Compound & System & Functional & Nearest surface Cu distance from adsorbate O [Å] & Oxygen–carbon bond length in the adsorbate [Å] & Largest C-C bond length inside the adsorbate [Å] & Length of the longest C-F bond within the adsorbed species [Å] \\
\hline
hfac adsorbed on Cu(111) & hfac: hexafluoroacetylacetonate & rev-vdW-DF2 & 2.13 & 1.28 & 1.54 & 1.36 \\